Calculated properties

1. GaScN₂ (space group #166), (0001) plane strained biaxially by +2%: revTPSS computed band gap 1.46 eV
2. Ni₂BaP₂ (space group #139): DFT-PBE computed band gap 0.00 eV; vs experiment: band gap 0 eV (122 type, a metal, no gap)
3. MoNb₂CN₂ (space group #187): DFT-PBEsol computed band gap 0.00 eV
4. hexagonal ZnS, (112̄0) plane strained biaxially by -1%: DFT-PBEsol computed band gap 2.20 eV; vs experiment: unstrained ZnS (2H, P63mc): band gap 3.91 eV (2 K, gap at Gamma)
5. Li₂ClF (space group #123): HSE06@PBE computed band gap 7.87 eV
6. zinc-blende CdTe, (001) plane strained biaxially by +1%: mBJ computed band gap 1.73 eV; vs experiment: unstrained CdTe (zincblende, F-43m): band gap 1.49 eV (298 K, direct)
7. NbVHfN₃ (space group #107), at the lattice parameters of HfTiNbN₃: PBE+rVV10L computed band gap 0.00 eV
8. AlGaAs₂ (space group #156): GW (G₀W₀@PBE) computed band gap 1.49 eV
9. rhombohedral NaN₃, 3 GPa: DFT (r2SCAN) computed band gap 4.26 eV
10. zircon-type HfSiO₄: DFT-PBEsol computed band gap 5.46 eV; vs experiment: HfSiO4 (amorphous): band gap 6.0 eV
11. B3 BeS: GW (G₀W₀@PBE) computed band gap 4.56 eV; vs experiment: band gap 5.5 eV
12. B₂NP (space group #8), uniaxial strain ε = -1.5% along [010]: PBE+D3 computed band gap 0.00 eV